bare TiN(100) vs. amorphous SiO2 (4.1 OH nm⁻²), initial uptake of (2,4-dimethylpentadienyl)(ethylcyclopentadienyl)ruthenium after the inhibitor (dimethylamino)trimethylsilane (100 Pa; a layer with a one-molecule gap in each cell wherever it stays), p_precursor = 10 Pa / transition-state theory on optB88-vdW//r2SCAN+rVV10 (no better than guessing on published processes) (remark: r2SCAN+rVV10 missed its lab check on sticking probabilities; first steps on ideal surfaces, not a film's selectivity; one patch of a glass that a learned potential made; the slab has a lower form; this approach missed its lab check on selectivity; uptake on SiO2 is rough; uptake on TiN(100) may be too high) / log10 of the uptake rate on TiN(100) over that on SiO2 at 150 °C: 9.8